1. Hg₄CdO₅ in C2: the Wannier-Mott model (on r²SCAN's masses and permittivity) binding energy of the exciton by the Wannier-Mott model 0.296 eV, radius of the exciton by the Wannier-Mott model 4.4 Å
2. Cu₂CdHfTe₄ in P4̄2m: the Wannier-Mott model (on r²SCAN's masses and permittivity) binding energy of the exciton by the Wannier-Mott model 0.080 eV, radius of the exciton by the Wannier-Mott model 12.2 Å
3. ilmenite-type CaSnO₃: the Wannier-Mott model (on r²SCAN's masses and permittivity) binding energy of the exciton by the Wannier-Mott model 0.391 eV, radius of the exciton by the Wannier-Mott model 5.2 Å
4. orthorhombic SiP₂ in Pnma: the Wannier-Mott model (on r²SCAN's masses and permittivity) binding energy of the exciton by the Wannier-Mott model 0.070 eV, radius of the exciton by the Wannier-Mott model 13.3 Å